Computed values

1. Mg3Zn7Al2 (R-3m): r²SCAN (remark: metallic, and in good metals electrons carry most of the heat) bulk over shear modulus 2.55, longitudinal sound speed 4.79 km/s, transverse sound speed 2.43 km/s, mean sound speed 2.72 km/s, Debye temperature 319 K, minimum lattice thermal conductivity 0.83 W/(m K)
2. Al2Ag3Mg2 (C2/m, #12): r²SCAN computed band gap 0.0 eV
3. BiRbFr2F6 (P21/c, #14): r²SCAN field gradient Vzz (Bi) 1.18 ×10²¹ V/m², field gradient's asymmetry (Bi) 0.75, quadrupole coupling size (Bi) 12.0 MHz, highest NQR line (Bi) 1.91 MHz
4. PuBa2TlO6 (C2/m, #12): r²SCAN+U formation energy -2.5 eV/atom
5. C20H12Cl4N2 (P21/c, #14): HSE06 computed least direct gap 3.01 eV, computed band gap with spin-orbit coupling 2.80 eV
6. In7Mg5La (Imm2, #44): r²SCAN resistivity times mean free path along worst axis 18.9 ×10⁻¹⁶ Ω m²
7. Zn2K2Si8O19 (C2, #5): r²SCAN electron density of states mass 0.54 m_e, effective density of conduction states at 300 K 1e+19 per cm³, distance to the next conduction band 1.36 eV, hole mass 11 m_e, hole density of states mass 15 m_e, effective density of valence states at 300 K 1.4e+21 per cm³
8. Sc2Pd5Sn (Pbam), 119Sn Mössbauer spectrum: r²SCAN isomer shift against CaSnO3 or SnO2 (Sn) 1.49 mm/s, quadrupole splitting (Sn) -0.70 mm/s, field gradient Vzz (Sn) 7.89 ×10²¹ V/m², field gradient's asymmetry (Sn) 0.70
9. PdMgSc2 (P4/mmm, #123): r²SCAN plasma frequency 3.84 eV, rms Fermi velocity 3.90 ×10⁵ m/s, resistivity times mean free path 13.8 ×10⁻¹⁶ Ω m², lowest plasma frequency 3.43 eV, highest plasma frequency 4.56 eV, resistivity times mean free path along best axis 10.7 ×10⁻¹⁶ Ω m²
10. AlZnGd3S7 (P63, #173): r²SCAN nearest neighbours (Zn–S) 2.23 Å, nearest neighbours (Al–S) 2.25 Å, nearest neighbours (Gd–S) 2.78 Å
11. Zn9Au2Sc3 (Immm, #71): r²SCAN unscreened plasma energy of free electrons 4.50 eV, least unscreened plasma energy over polarisations 3.86 eV, lowest plasmon 12.67 eV, plasmonic quality −ε1/ε2 at 633 nm 0.83, sunlight absorbed by an opaque piece 33 %, daylight through a 10 nm film 34 %
12. LaZrCu10 (Pmmm): r²SCAN unscreened plasma energy of free electrons 4.25 eV, least unscreened plasma energy over polarisations 3.52 eV, lowest plasmon 11.87 eV, plasmonic quality −ε1/ε2 at 633 nm 0.39, sunlight absorbed by an opaque piece 34 %, daylight through a 10 nm film 33 %